DFT-r2SCAN run on CsMnTe2 (#2), neutral Li interstitial (Li(i)), relative to the pure elements, supercell of 32 atoms finished: energy of formation = -0.96 eV
r²SCAN+D3(BJ)-ATM run on Sc4Al3N7 (#8), neutral vacancy on the Sc sublattice (VSc) (site 1 of 4), relative to the pure elements, supercell of 42 atoms finished: energy of formation = 9.62 eV
r²SCAN+rVV10 run on KNiAu3C6N6 (#149), neutral antisite N on the C sublattice (NC), relative to the pure elements, supercell of 34 atoms (remark: doubtful: it includes the strain energy of another functional's geometry) finished: energy of formation = 0.82 eV
r²SCAN-L run on Pb3CdSn3Te7 (#1), neutral vacancy on the Te sublattice (VTe) (site 7 of 7), relative to the pure elements, supercell of 28 atoms (remark: doubtful: it includes the strain energy of another functional's geometry) finished: energy of formation = 2.08 eV